Calculated properties

orthorhombic TiCoNi2 (001) (Amm2, #38) by DFT-r2SCAN => surface energy 2.56 J/m²
rhombohedral AgCrSe2 (10-14) (R3m, #160) by DFT-r2SCAN => surface energy 0.44 J/m²
CsHgSbSe3 (Cmc21), (112) surface by r²SCAN+rVV10 => surface energy 0.32 J/m²
monoclinic Mg2MnNb2O8 (001) (C2/c, #15) by DFT-r2SCAN => surface energy 1.14 J/m²
orthorhombic Ti2N (001) (Cmcm, #63) by DFT-r2SCAN => surface energy 2.03 J/m²
monoclinic Y2PtGe (100) (P21/m, #11) by DFT-PBEsol => surface energy 1.00 J/m²
Na5V2N5 (C2/m), (100) surface by DFT-r2SCAN => surface energy 0.65 J/m²
orthorhombic TlF3 (110) (Immm, #71) by DFT-r2SCAN => surface energy 0.21 J/m²
orthorhombic Ti3PtC (031) (Imma, #74) by DFT-r2SCAN => surface energy 2.57 J/m²
tetragonal Mg3MnTe4 (110) (I-42m, #121) by r²SCAN+rVV10 => surface energy 0.48 J/m²
Zn35FeO36 (P3m1), (10-10) surface by DFT-r2SCAN => surface energy 1.07 J/m²
monoclinic Sc2(SeO3)(SeO4)(TeO3) (P21/c, #14), (100) surface by r²SCAN+rVV10 => surface energy 0.50 J/m²
ZnSnBi2 (I-42d), (001) surface by r²SCAN+rVV10 => surface energy 0.59 J/m²
rhombohedral La2Rh3Cu (02-21) (R-3m, #166) by DFT-r2SCAN => surface energy 1.35 J/m²
monoclinic FeRh6B3 (100) (Cm, #8) by DFT-r2SCAN => surface energy 2.07 J/m²
monoclinic CsBC2F8 (11-1) (P21/m, #11) by DFT-r2SCAN => surface energy 0.09 J/m²